Calculated properties

With r2SCAN+U, we obtain for Ca3HgCo16O32 [P1] a density of 4.93 g/cm³.